First-principles data

| formula | symmetry | case | method | remark | result | observed |
|---|---|---|---|---|---|---|
| SrPS3 | P21/c | Sn substituting for P, 25% Sn substitution | AM05 | - | total spin moment m_s of the cell 0.997 μB; maximum spin magnetic moment on a single atom 0.189 μB | - |
| LaPtNi3Pd | Imma | - | DFT-r2SCAN | doubtful: the cell and its end members may not have kept one structure | ΔE_mix vs. Cmmm LaPtPd4 and Cmmm LaPtNi4 33.86 meV atom⁻¹ | - |
| Ag2CuIn4 | C2/m | - | BEEF-vdW | - | DOS within ~0.2 eV of E_F 0.383 states/eV per atom | - |
| ScTiPd2 (110) | P4/mmm | film thickness 6.7 Å | SOGGA | doubtful: it includes the strain energy of another functional's geometry | E_surf 1.52 J m⁻² | - |
| SrPd2InSn | - | (100)-oriented film, roughly 9 angstroms thick, using the ordered phase's crystallographic axes, outermost tin atoms replaced by lead | DFT-PBEsol | - | DOS within ~0.2 eV of E_F 0.587 states/eV per atom | - |
| Ga6P3As2Sb | Pmm2 | neutral Sb-on-P antisite defect (site 2 of 3), supercell size: 24 atoms | AM05 | - | calculated largest energy gap near the Fermi level 0.691 eV; calculated E_gap (HOMO-LUMO) 0.691 eV | - |
| reidite (ZrSiO4) | I41/a | Ru substituting for Zr, 1 in 4 | DFT-PBEsol | - | substitution energy E_sub 10.45 eV | - |
| TlMnCl3 | Pnma | (010) surface, 5.6 Å film | DFT-PBEsol | - | conduction band minimum below the vacuum level 4.11 eV | - |
| WMo3Se4Te4 | - | neutral Te vacancy (site 2 of 4) in a sheet, 72-atom cell | DFT-PBEsol | doubtful | VBM depth below vacuum 5.47 eV | - |
| AgBiF4 | P4/mmm | - | DFT-r2SCAN | - | calculated minimum direct band gap 2.402 eV | - |
| Sr2Pt6BSb | R-3m | Al substituting for B, substituted fraction x = 1/4 | BEEF-vdW | doubtful: it includes the strain energy of another functional's geometry | substitution energy E_sub 0.50 eV | - |
| NdH2O2Cl | P21/m | - | PBEsol+U | - | maximum spin magnetic moment on a single atom 2.886 μB | - |
| Mg3Ga | R-3m | - | r²SCAN+D3(BJ)-ATM+SOC | doubtful: it includes the strain energy of another functional's geometry | ΔE_f -0.09 eV/atom | - |
| CoSb2F12 | P-1 | - | rVV10 | - | V/N 13.4 Å³/atom | - |
| Cd2Sn2BiSb3 | C2 | - | DFT-r2SCAN | - | theoretical density 6.022 g/cm3; mean nearest-neighbor separation 2.835 Å; unit-cell parameter a 14.65 Å; length of lattice vector b 6.577 Å; cell length c 6.644 Å; lattice angle β of the conventional cell 116.8 degrees | - |
| Be6NiZn (11-20) | R-3m | film thickness 3.7 Å | SG4 | - | workfunction 4.89 eV | - |
| baddeleyite-type TiO2 | P21/c | In substituting for Ti, 1 in 8 | DFT-r2SCAN | - | total spin moment m_s of the cell 0.975 μB; maximum spin magnetic moment on a single atom 0.152 μB | - |
| Ba2Pd4AuGe3 | P-4m2 | - | r²SCAN+SOC | - | DOS within ~0.4 eV of E_F 0.498 states/eV per atom | - |
| ordered Cd2Se0.5S0.5Po | I-4 | - | r²SCAN-L | - | V/N 32.6 Å³/atom | - |
| V5Ru2 (100) | C2/m | film thickness 4.6 Å | DFT-PBEsol | - | calculated band-gap energy 0.00 eV | - |
| ScCoTiSi2 | C2/m | neutral Si vacancy (3-fold site), 30 atoms per supercell, pure elements as reference | DFT-r2SCAN | - | formation energy E_f 3.54 eV | - |
| geikielite (magnesium titanium trioxide) | - | Hf substituting for Mg, substituted fraction x = 1/8 | DD-r²SCANH | - | calculated largest energy gap near the Fermi level 4.259 eV; calculated E_gap (HOMO-LUMO) 1.004 eV; total spin moment m_s of the cell 2 μB; maximum spin magnetic moment on a single atom 0.316 μB | undoped MgTiO3 (geikielite, R-3): band gap = 3.7 eV |
| SrPdZnSn2 (100) | P4/nmm | film thickness 9.1 Å | DFT-PBEsol | doubtful | DOS within ~0.2 eV of E_F 0.558 states/eV per atom | - |
| Hf8C4N | R-3m | Si substituting for C (site 1 of 2), substituted fraction x = 1/8 | DFT-PBEsol | - | substitution energy E_sub 2.57 eV | - |
| Li14MnCuO9 | P3 | neutral Li vacancy (site 4 of 6), 25 atoms per supercell, pure elements as reference | DFT-PBEsol | doubtful: a reported test of magnetic order or of stability may not show what is said of it | formation energy E_f 1.66 eV | - |
| molybdenum(IV) telluride | P-6m2 | - | PBEsol+DMFT | - | calculated band-gap energy 0.93 eV | MoTe2 (P63/mmc): band gap = 1.04 eV (unstrained, layered flake in photodetector) |
| YSc2In3N6 | Pmm2 | neutral Y-on-In antisite defect (site 1 of 3), 24 atoms per supercell, pure elements as reference | SevenNet-0 (machine-learned potential) | - | formation energy E_f -3.81 eV | - |
| RbH2SeI | Pmma | - | DFT-PBEsol | - | G_H 3.17 GPa; Young's modulus E in the Hill approximation 8.20 GPa; Poisson's ratio (Voigt–Reuss–Hill average) 0.292 | - |
| wolframite-type indium orthovanadate | - | P substituting for O (2-fold site), 12.5% P substitution | DFT-HSE06 | - | calculated E_gap (HOMO-LUMO) 1.360 eV; total spin moment m_s of the cell 1 μB; maximum spin magnetic moment on a single atom 1.007 μB | - |
| Cu7BiO12 | Im-3 | neutral Bi-on-Cu antisite (6-fold site), 40-atom cell | DFT-r2SCAN | - | DOS within ~0.4 eV of E_F 0.331 states/eV per atom | - |
| Ti3WSi8 | C222 | Ge substituting for Si (next to 9 Si, 4 Ti and 1 W), substituted fraction x = 1/16 | DFT-HSE06 | doubtful: it includes the strain energy of another functional's geometry | substitution energy E_sub 0.46 eV | - |
| Al2BP2As | P3m1 | neutral As vacancy, 54-atom cell | DFT-r2SCAN | - | mean radial shift ⟨Δr⟩ of the defect's first neighbours (negative if inward) 0.199 Å; maximum displacement of a host atom from its unrelaxed position 0.413 Å | - |